1. clean Ru(0001), imidazole adsorbed, 1.01 nm² cell: transition-state theory on optB88-vdW//r2SCAN+rVV10 (remark: not checked against measurements) Arrhenius E_des for intact molecular desorption at 250 °C 1.52 eV, lg(k_des/s⁻¹), molecular desorption, T = 150 °C 0.5, lg(k_des/s⁻¹), molecular desorption, T = 250 °C 4.0, lg(k_des/s⁻¹), molecular desorption, T = 350 °C 6.3, lg(k_des/s⁻¹), molecular desorption, T = 450 °C 8.0
2. a-HfO₂ with an OH site density of 6.7 sites/nm², reaction O-[C2H6ClSi]* + HfCl4 → O-HfCl3* + [C2H6ClSi]Cl at a full inhibitor layer of dichlorodimethylsilane (bound by SiMe2Cl2 + H* → SiC2H6Cl* + HCl; 3.3 per nm²), 1.19 nm² cell, gas at 10 Pa: transition-state theory on ωB97M-V//r2SCAN+rVV10 (remark: not checked against measurements; from a constrained structure, not a true saddle; one patch of a glass that a learned potential made; with estimated vibrations) log k (base 10, k in s⁻¹) for the surface reaction from the adsorbed state at 250 °C -9.8
3. clean Cu(111), reaction Hf(NMe2)4 → C8H23HfN4* + H* (by C-H scission; Hf(NMe2)4 = tetrakis(dimethylamido)hafnium) at a full inhibitor layer of isopropanol (bound by iPrOH → C3H7O* + ½ H2; 3.4 per nm²), 1.48 nm² cell, gas at 10 Pa: transition-state theory on r2SCAN+rVV10 (remark: not checked against measurements; with estimated vibrations) log10(A / s⁻¹) for the reaction from the adsorbed state at 250 °C 9.9, log k (base 10, k in s⁻¹) for the surface reaction from the adsorbed state at 250 °C -1.8
4. a-SiO₂ with an OH site density of 4.1 sites/nm², reaction OH* + Si(nBu)(OH)3 → C4H11O3Si* + H2O (Si(nBu)(OH)3 = butyltrihydroxysilane), 1.45 nm² cell, gas at 10 Pa: transition-state theory on r2SCAN+rVV10 (remark: this method missed its lab check on sticking probabilities; a higher saddle may lie on the way; one patch of a glass that a learned potential made; the adsorbed and transition states count from slightly different forms of the surface; the reference surface relaxed to a lower form; the slab has a lower form) log10 of the site-normalized net reaction rate in s⁻¹ at 150 °C, with competing channels neglected -3.1, log10 of the site-normalized net reaction rate in s⁻¹ at 250 °C, with competing channels neglected -3.3, log10 of the site-normalized net reaction rate in s⁻¹ at 350 °C, with competing channels neglected -3.4, log10 of the site-normalized net reaction rate in s⁻¹ at 450 °C, with competing channels neglected -3.6
5. clean W(110), tetrakis(dimethylamido)hafnium adsorbed on a full inhibitor layer of imidazole (bound by imidazole → C3H3N2* + ½ H2; 6.1 per nm²), less one molecule per cell,, 1.48 nm² cell: transition-state theory on r2SCAN+rVV10 (remark: not checked against measurements; the inhibitors move aside, over an unknown barrier; with estimated vibrations) Arrhenius E_des for intact molecular desorption at 250 °C 1.09 eV, log10(A_des / s⁻¹) for molecular desorption at 250 °C 19.1, lg(k_des/s⁻¹), molecular desorption, T = 150 °C 6.1, lg(k_des/s⁻¹), molecular desorption, T = 250 °C 8.6, lg(k_des/s⁻¹), molecular desorption, T = 350 °C 10.3
6. clean TiN(100), reaction [C2H6N]* + RuCpEt(CO)2 → [C2H6N]Ru(C5H5)Et(CO)* + CO (RuCpEt(CO)2 = dicarbonyl(cyclopentadienyl)(ethyl)ruthenium) at a full inhibitor layer of bis(dimethylamino)dimethylsilane (bound by SiMe2(NMe2)2 → SiC4H12N* + C2H6N*; 1.1 per nm²), less one molecule per cell,, 1.78 nm² cell: r2SCAN+rVV10 (remark: not checked against measurements; an unconfirmed saddle) E_TS relative to the separated reactants 1.33 eV, barrier height measured from the adsorbed state 2.42 eV